Computed values

Q: What does PBE+U give for a 2D form of NiSnO₂Cl₂ (uniaxial strain of +1.5% parallel to the shortest primitive vector, no Poisson relaxation)?
A: The largest spin moment on one atom is 1.735 μB.

Task: estimate the DFT (PBEsol) result for Mn2IrCu (space group C2/m).
Answer: largest spin moment on one atom 2.610 μB

Task: estimate the DFT (PBEsol) result for a 2D form of CoCrS₂Cl₂.
Answer: largest spin moment on one atom 2.610 μB

Task: estimate the PBE+U result for Mn₂Ag₂F₇ (space group Imma).
Answer: largest spin moment on one atom 4.570 μB